Simulation summary

At the r²SCAN with semicore states level, a Zn atom (bonded to 4 O at 1.90 to 2.20 Å) in amorphous In-Zn-O with In:Zn = 1:5 (quenched sample no. 5, free of defects) (remark: such values missed their lab check; a learned potential made the glass; the sign means little, as η is near 1) shows a ⁶⁷Zn quadrupolar coupling constant C_Q of -26.1 MHz.